First-principles data

At the an optimally tuned hybrid (PBE-based, with a spin-orbit correction) level, MgSe4SiTl2 (#8) shows a theoretical band gap indirectness (E_dir − Eg) from the optimally tuned hybrid of 0.01 eV.
At the r2SCAN+rVV10 level, Ba5Sb4 (#64) shows a volume per atom of 40.7 Å^3/atom.
According to r2SCAN+rVV10, CaIrRh (#74) has a ρ of 10.61 g/cm³, an energy relative to competing phases of 7 meV per atom, a cohesive energy Ec of 5.67 eV/atom and a D(EF) of 0.83 per eV per atom.
At the r2SCAN level, PdTe4Y5 (#63) shows a magnetic moment of 0.00 μB per atom.
According to HSE06, BiO2Tl (#3) has a theoretical E_gap of 1.59 eV.
At the HSE06+D3 level, BiBr2F (#59) shows a theoretical smallest direct gap of 3.40 eV, a ρ of 6.31 g/cm³ and an energy relative to competing phases of 54 meV per atom.
According to PBEsol, MoTi (#227) has a logarithmic average phonon frequency ω_log of 18.8 meV, a London penetration depth λL in the clean limit of 40 nm, a clean-limit coherence length of 21 nm, a superconducting gap variation over the Fermi surface of 30 % and a product λ⟨ω²⟩ of EPC constant and mean square phonon frequency of 441 meV².
At the PBEsol level, h-AsRuZr shows a magnetic moment of 0.00 μB per atom.
At the r2SCAN level, sodium hydrogen cyanamide (NaCN2H) (#57) (remark: without LO-TO splitting) shows a highest-frequency Γ mode without LO–TO splitting of 3458 cm^-1.
At the r2SCAN level, HfN2Sc (#123) shows a volume per atom of 11.4 Å^3/atom.
At the r2SCAN+rVV10 level, cadmium monochloride (CdCl) (#12) shows a layer exfoliation energy of 17.3 meV Å⁻².
According to PBEsol, MgRh4Y (#216) has a clean-limit coherence length of 285 nm, a product λ⟨ω²⟩ of EPC constant and mean square phonon frequency of 136 meV², a superconducting gap variation over the Fermi surface of 28 %, a London penetration depth λL in the clean limit of 55 nm and a logarithmic average phonon frequency ω_log of 14.0 meV.